Computed values

Nb2RuIr3 (Cmmm), (131) surface, slab: large / RPBE / ΔE_O (RPBE): -1.30 eV / adsorption energy of OH calculated with the RPBE functional: -0.84 eV / RPBE-calculated ΔE_ads(O) − ΔE_ads(OH): -0.46 eV
Pt₃Te₂ (10-11) (R32, No. 155), slab: large / RPBE / ΔE_O (RPBE): 2.50 eV
Pd₁₃Te₂ (010) (P-1, No. 2) / RPBE / ΔE_O (RPBE): 1.538 eV / adsorption energy of OOH calculated with the RPBE functional: 3.87 eV / RPBE-calculated ΔE_ads(O) − ΔE_ads(OOH): -2.33 eV
In3GaSb4 (P-43m), (100) surface / RPBE (remark: relaxed again to a volume 9% larger than its try's) / ΔE_O (RPBE): 0.84 eV / adsorption energy of CO calculated with the RPBE functional: -0.03 eV / RPBE-calculated ΔE_ads(O) − ΔE_ads(CO): 0.87 eV
Hf2Ti3Si4 (P41212), (110) surface, slab: large / RPBE / ΔE_O (RPBE): -2.661 eV
ZrNiZn₄ (001) (Pmma, No. 51) / RPBE / ΔE_O (RPBE): -2.05 eV / adsorption energy of CO calculated with the RPBE functional: -1.68 eV / RPBE-calculated ΔE_ads(O) − ΔE_ads(CO): -0.36 eV
TiTa₃B₄ (001) (Pmm2, No. 25) / RPBE / ΔE_O (RPBE): -2.03 eV
Ca2MgPd2 (Immm), (001) surface / RPBE / ΔE_O (RPBE): -0.92 eV / ΔE_C (RPBE): 3.60 eV / difference in energy of adsorption (C minus O) at the GGA-RPBE level: 4.52 eV
Sc2ZrCo (Pnma), (010) surface / RPBE / ΔE_O (RPBE): -3.16 eV
NbCuSi (111) (P4/nmm, No. 129) / RPBE / ΔE_O (RPBE): -0.788 eV
Re₃Co (0001) (P6₃/mmc, No. 194) / RPBE / ΔE_O (RPBE): -1.06 eV / adsorption energy of CO calculated with the RPBE functional: -1.69 eV / RPBE-calculated ΔE_ads(O) − ΔE_ads(CO): 0.62 eV
Rh₆CuIn₅ (010) (Cmmm, No. 65) / RPBE / ΔE_O (RPBE): 1.248 eV / adsorption energy of OOH calculated with the RPBE functional: 3.70 eV / RPBE-calculated ΔE_ads(O) − ΔE_ads(OOH): -2.46 eV
Fe₇Co (110) (Im-3m, No. 229) / RPBE / ΔE_O (RPBE): -0.67 eV / ΔE_C (RPBE): 1.26 eV / difference in energy of adsorption (C minus O) at the GGA-RPBE level: 1.928 eV
pyrite-type PdAs₂ (100) / RPBE / ΔE_O (RPBE): 1.35 eV / adsorption energy of CO calculated with the RPBE functional: -0.12 eV / RPBE-calculated ΔE_ads(O) − ΔE_ads(CO): 1.465 eV
LuMgCuAs₂ (11-20) (P3m1, No. 156) / RPBE / ΔE_O (RPBE): -0.605 eV / adsorption energy of OOH calculated with the RPBE functional: 1.75 eV / RPBE-calculated ΔE_ads(O) − ΔE_ads(OOH): -2.36 eV
ThAu₂Al₂ (112) (P4/nmm, No. 129) / RPBE / ΔE_O (RPBE): -2.158 eV
Nb₂S₃ (10-1) (P2₁/m, No. 11), slab: large / RPBE / ΔE_O (RPBE): 0.21 eV / adsorption energy of OH calculated with the RPBE functional: 0.05 eV / RPBE-calculated ΔE_ads(O) − ΔE_ads(OH): 0.16 eV
Mn8Si (Fmm2), (001) surface / RPBE (remark: relaxed again to a volume 10% smaller than its try's) / ΔE_O (RPBE): -1.409 eV
B35 FeGe (0001) / RPBE / ΔE_O (RPBE): 0.188 eV
Cu₂ZrSn (11-20) (P6₃/mmc, No. 194) / RPBE / ΔE_O (RPBE): -0.96 eV / adsorption energy of CO calculated with the RPBE functional: -1.15 eV / RPBE-calculated ΔE_ads(O) − ΔE_ads(CO): 0.19 eV
CaAl₂Ge₂ (116) (I4/mmm, No. 139), slab: large / RPBE / ΔE_O (RPBE): -1.81 eV
Ti₂Ta₂C₃ (001) (C2/m, No. 12) / RPBE / ΔE_O (RPBE): -2.787 eV
Co₂AlSi₂ (P-3m1, No. 164) / RPBE (remark: −0.49 eV on another face) / ΔE_O (RPBE): 0.11 eV
Nd₄Ni₃Ga (001) (Pmm2, No. 25) / RPBE / ΔE_O (RPBE): -1.54 eV / ΔE_C (RPBE): 1.98 eV / difference in energy of adsorption (C minus O) at the GGA-RPBE level: 3.51 eV
bcc Fe (110) (Im-3m, No. 229), slab: large / RPBE / ΔE_O (RPBE): -0.719 eV
ScPt₇ (111) (Fm-3m, No. 225) / RPBE / ΔE_O (RPBE): 0.49 eV
Pd₆Ag₃Ge (P2₁/m, No. 11) / RPBE / ΔE_O (RPBE): 1.31 eV
TaW₈ (I4/mmm, No. 139) / RPBE (remark: −1.74 eV on another face) / ΔE_O (RPBE): -2.02 eV
SrPd₆Ga₄ (20-21) (P-6m2, No. 187) / RPBE / ΔE_O (RPBE): 0.01 eV / adsorption energy of CO calculated with the RPBE functional: -1.14 eV / RPBE-calculated ΔE_ads(O) − ΔE_ads(CO): 1.153 eV
CaLa₃Fe₄O₁₂ (12-1) (Pm, No. 6) / RPBE / ΔE_O (RPBE): 1.06 eV / ΔE_Cl (RPBE): -0.66 eV / difference in energy of adsorption (O minus Cl) at the GGA-RPBE level: 1.72 eV
Sc₂Mo (001) (P4/nmm, No. 129) / RPBE / ΔE_O (RPBE): -3.31 eV / ΔE_C (RPBE): 0.15 eV / difference in energy of adsorption (C minus O) at the GGA-RPBE level: 3.47 eV
LaThN₂ (10-14) (R-3m, No. 166) / RPBE / ΔE_O (RPBE): -1.348 eV